First-principles data

1. monoclinic C₇H₈N₂OS in P2₁/c, No. 14: r2SCAN+rVV10 electron m* at 10° relative to the a axis 4.7 m_e, electron effective mass along b 12 m_e, electron effective mass at 10° from the normal to the ab plane 22 m_e
2. NpSn2Cl8 in C2/m: r2SCAN+rVV10 m_e* (23° from [101̄]) 9.6 m_e, electron effective mass along b 11 m_e, m_e* (12° from [101]) 22 m_e
3. triclinic C₂₀H₁₅NO in P1̄, No. 2: r2SCAN+rVV10 effective electron mass at 9° to the a* axis 3.4 m_e, electron effective mass at 7° from the b axis 10 m_e, electron effective mass at 5° from the normal to the ab plane 21 m_e
4. orthorhombic RbLi₂Br₂Cl in Cmcm, No. 63: r2SCAN+rVV10 electron effective mass along a 0.40 m_e, electron effective mass along b 0.40 m_e, conduction-band effective mass along c 0.41 m_e
5. triclinic Rb₅PuO₄ in P1̄, No. 2: r2SCAN+rVV10 electron effective mass perpendicular to the ab plane 0.24 m_e, electron effective mass along a 0.75 m_e, electron effective mass along b 0.87 m_e
6. tetragonal TmBi₂O₄Br in P4/mmm, No. 123: r²SCAN effective mass of electrons in the (001) plane 0.22 m_e, conduction-band effective mass along c 0.45 m_e
7. trigonal W₃Se₂S₄ in P3m1, No. 156: r2SCAN+rVV10 effective mass of electrons in the (001) plane 0.30 m_e
8. Cs3Cr2O8H in C2/c: r²SCAN electron m* at 2° relative to the a axis 4.7 m_e, electron effective mass along b 12 m_e, electron effective mass at 2° from the normal to the ab plane 34 m_e